Simulation summary

chlorine-functionalized SiO₂(101) in the α-cristobalite phase with 4.9 Cl per nm², butanethiol adsorbed, supercell area of 1.63 nm² by transition-state theory on ωB97M-V//r2SCAN+rVV10 (remark: not checked against measurements) -> decadic logarithm of the molecular desorption rate constant in s⁻¹ at 150 °C 12.4